Simulation summary

With ωB97M-V/SMD//B3LYP-D4, we obtain for the solution-phase oxidation by HO₂⁻ of the Ge–Si linkage in Ge(OH)F₂–SiH₃ (a cluster mimicking SiGe, with water as solvent) (3 extra explicit H2O, [etchant] = 1 M, multistep oxidation pathway) (remark: this method missed its lab check; the change with temperature is unreliable; ωB97M-V's barriers for Ge and SiGe are far above those from measured etch rates) a Gibbs energy barrier at 80 °C (largest rise from the reactants or any minimum reached first, even off the path) of 83.9 kJ/mol and a log10 of the Eyring rate per bond in s⁻¹ (80 °C, 1 mol/L of etchant) of 0.5.

Calculations on the breaking of the Zr-O bond in a cluster model of ZrO₂, Zr(OH)₃-OZr(OH)₃, on reaction with HF in the aqueous phase (no explicit water beyond the model, etchant concentration 1 mol·L⁻¹, initial binding of the new group at the metal) with PBE0-D3(BJ)/SMD//B3LYP-D4 (remark: this method missed its lab check; the metal has fewer neighbors than in many solids, so may react far more easily than its film; the metal may hold too few waters; ωB97M-V's barriers on metals are below measured ones; forms with a further bridge, which can be much lower, were left out) yield a Gibbs energy barrier at 25 °C (largest rise from the reactants or any minimum reached first) of 57.8 kJ/mol and a log10 of the Eyring rate per bond in s⁻¹ (25 °C, 1 mol/L of etchant) of 2.7.

Calculations on HCOOH(ad) on an Ir(211) slab preloaded with 1.6 C5H4Et groups per nm² (periodic surface cell of 1.82 square nanometres) with rev-vdW-DF2 yield a shortest bond from adsorbate O to surface Ir of 2.15 Å, a longest O-C bond length within the adsorbate of 1.30 Å, a C-H bond length within the adsorbate of 1.10 Å and a O-H bond length within the adsorbate of 1.03 Å.

With RPBE//rev-vdW-DF2, we obtain for fluorine transfer from adsorbed SiF₄ to the Si-terminated HfSi(210) surface (b < c < a setting) to form adsorbed SiF₃ (remark: DFT didn't follow the whole path) an activation barrier from the adsorbed reactant of 0.35 eV and an energy of the transition state relative to the gas-phase reactant of 0.43 eV.

With ωB97X-D3(BJ), we obtain for the gas-phase reactant complex of Sc(N(CH₃)₂)3 + N₂H₄ -> Sc(N(CH₃)₂)2(NH₂NH) + HN(CH₃)₂ (protolysis) (spin singlet) a Sc-N distance (bond that the reaction breaks) of 2.04 Å, a Sc-N Mayer bond order (bond that the reaction breaks) of 0.77, a H-N distance (bond that the reaction breaks) of 1.02 Å, a H-N Mayer bond order (bond that the reaction breaks) of 0.97, a Sc-N distance (bond that the reaction forms) of 2.33 Å and a Sc-N Mayer bond order (bond that the reaction forms) of 0.41.

Calculations on one triplet O2 molecule in a-TiO₂ (at rest in the lowest-energy site of one cell, centered 1.99 Å from the nearest atom of the pristine glass, shortest O–O contact 2.39 Å) with r2SCAN+rVV10 (remark: a learned potential made the glass; the search can miss sites where the gas takes an electron or reacts) yield a harmonic wavenumber of the guest with the glass held still (highest mode) of 1600 cm-1, a harmonic wavenumber of the guest with the glass held still (2nd highest mode) of 260 cm-1, a harmonic wavenumber of the guest with the glass held still (3rd highest mode) of 220 cm-1, a harmonic wavenumber of the guest with the glass held still (4th highest mode) of 200 cm-1, a harmonic wavenumber of the guest with the glass held still (5th highest mode) of 170 cm-1 and a harmonic wavenumber of the guest with the glass held still (6th highest mode) of 130 cm-1.

Calculations on the point defect Sr_{Hf} in ordered Hf₀.₅Zr₀.₅O₂ [P-1, No. 2] (ordered alloy) with DD-RSH-CAM yield a transition level above valence band (+1/0) of 1.43 eV, a transition level below conduction band (+1/0) of 5.10 eV, a transition level above valence band (0/-2) of 1.98 eV and a transition level below conduction band (0/-2) of 4.55 eV.

Calculations on Si₂H₆ adsorbed on Si-terminated tetragonal MoSi₂(112) precovered with 2.4 (CH₃)₃CN per nm² (periodic surface cell of 1.65 square nanometres) with rev-vdW-DF2 (remark: this method missed its lab check on clean surfaces; the clean surface's cell may differ in width) yield a change in adsorption energy from the clean surface (positive if weaker) of 0.05 eV.

Calculations on AlCpCl adsorbed on Al-terminated Ni2Al3(10-11) with RPBE//rev-vdW-DF2 (remark: the same calculation in rev-vdW-DF2 missed its lab check) yield a formation energy (against Al(s), CH4(g), HCl(g) and H2(g)) of 4.87 eV.

With PBE0-D3(BJ)/SMD//B3LYP-D4, we obtain for cleavage of the SiH-Si back bond (the Si-Si bond) by aqueous OH⁻ and N(CH₃)₄⁺ at a corner of a ten-atom Si cluster capped with H, representing a Si(111) face (3 more waters included explicitly, 1 mol dm⁻³ etchant with its components already associated, proceeds associatively) (remark: this method missed its lab check) a Gibbs energy of the reactant complex relative to the separated reactants (25 °C) of 25.5 kJ/mol, a Gibbs energy of the first transition state relative to the separated reactants (Si-O forms, 25 °C) of 52.3 kJ/mol, a Gibbs energy of the first intermediate relative to the separated reactants (adduct, 25 °C) of 26.8 kJ/mol, a Gibbs energy of the second intermediate relative to the separated reactants (with the bond broken and a new group on the center, 25 °C) of 28.5 kJ/mol, a Gibbs energy of the third transition state relative to the separated reactants (H transfer, 25 °C) of 49.4 kJ/mol and a Gibbs energy of the product complex relative to the separated reactants (25 °C) of -27.2 kJ/mol.

With PBEsol on rescaled r2SCAN geometries, we obtain for an extra Cl atom in amorphous Ru72B28 (in one cell, at the highest saddle of the easiest endless path, with nearby atoms B 1.82, Ru 2.24, Ru 2.25, Ru 2.30, Ru 2.51, Ru 2.76, Ru 2.79, Ru 2.87 Å away, without zero-point energy) (remark: not checked against measurements; for H in metallic glasses such barriers are mostly above the measured ones; a learned potential made the glass) an activation energy of permeation (per atom, from Cl2 gas) of 4.07 eV.

Calculations on isolated Co(ads) on biaxially strained Pt(111) (ε = −1.5%, compressive) with GGA-PBEsol (remark: not checked against measurements) yield a hopping diffusion barrier in the easiest direction of 0.223 eV.